Computed values

According to r2SCAN+rVV10, the Cu_Co (q = 0) defect in Co3Cu3S8 (R-3m) (28-atom supercell, elemental reference states) has an energy of formation of 1.6 eV. At the PET-OMat-S (machine-learned potential) level, a neutral N vacancy in Ga2Al2NP3 (R3m) (32-atom cell, from the pure elements) shows an energy of formation of 2.1 eV. According to BEEF-vdW, the Va_P (q = 0) defect in GaAl3N3P (Amm2) (64-atom supercell, elemental reference states) (remark: doubtful: it includes the strain energy of another functional's geometry) has an energy of formation of -0.3 eV. According to DFT-r2SCAN, the Al_Co (q = 0) defect (13-fold site) in Co2Cu2Al3 (Cm) (35-atom supercell, elemental reference states) has an energy of formation of 0.8 eV. At the DFT-r2SCAN level, the Al_Ba (q = 0) defect in BaAlBO3F2 (P63/m) (48-atom supercell, elemental reference states) shows an energy of formation of 6.2 eV. At the SevenNet-l3i5+D3(BJ) (machine-learned potential) level, the Va_P (q = 0) defect (7-fold site) in Ca2Mg2CuP3 (P63/mmc) (48-atom supercell, elemental reference states) shows an energy of formation of 3.7 eV. At the DFT-PBEsol level, the P_Sb (q = 0) defect (next to 3 Ga and 1 In) in In2Ga3P3Sb2 (Cm) (30-atom supercell, elemental reference states) shows an energy of formation of -0.5 eV. At the DFT-r2SCAN level, the O_i (q = 0) defect in Sr2TiGaO6 (Fm-3m) (30-atom supercell, elemental reference states) shows an energy of formation of 1.2 eV. According to r2SCAN+SOC, the Va_Se (q = 0) defect (site 7 of 8) in NbW2MoSe8 (Cm) (24-atom supercell, elemental reference states) (remark: doubtful: it includes the strain energy of another functional's geometry) has an energy of formation of 2.4 eV. According to DFT-HSE06, a neutral Sn-on-Si antisite (next to 2 Ge, 1 Si and 1 Sn) in Sn5Ge3Si6 (P1) (28-atom cell, from the pure elements) (remark: doubtful: it includes the strain energy of another functional's geometry) has an energy of formation of 0.0 eV. At the PET-OMat-S (machine-learned potential) level, a neutral Li interstitial in NaIrS2 (P-3m1) (36-atom cell, from the pure elements) shows an energy of formation of 0.1 eV. According to HSE06+D3(BJ), a neutral Mg vacancy (site 1 of 2) in Mg2Sn3ZnO6 (Pm) (24-atom cell, from the pure elements) (remark: doubtful: it includes the strain energy of another functional's geometry) has an energy of formation of 6.5 eV.